First-principles data

formula & space group & case & theory & result \\
\hline
K4Fe2O5 & P21/c & (001) surface & r2SCAN & VBM depth below vacuum 1.15 eV \\
CuInGeS4 & I-4 & - & HSE06 with spin-orbit coupling, on the junction's k-mesh & calculated band gap of the junction material with spin-orbit coupling 2.41 eV \\
Cu2TeSe3 & Cc, #9 & - & phonons at Γ and the response to a field (r2SCAN) & AMSET input static dielectric constant ε_0 18.8; effective PO phonon energy ħω_PO 13 meV \\
Al3CuHf2 & R-3m, #166 & - & r2SCAN & cell volume per atom 16.4 Å³ per atom \\
ScAgBa2O4 & P4/mmm, #123 & gap: HSE06, wavelength: 589, thickness: 500 & r2SCAN with independent particles and HSE06's gap, at 589 nm & n at 589 nm (for ħω < direct E_g) 2.147; birefringence at 589 nm (if below the direct band gap) 0.084 \\
VCu2O5 & P21/c, #14 & - & r2SCAN+U & net spin moment 0.00 μB per atom \\
Pd3Mn2 & I4/mmm, #139 & (105) facet & r2SCAN & work function 4.60 eV \\
potassium tellurite & P-3, #147 & - & HSE06 & ε(0) 7.3 \\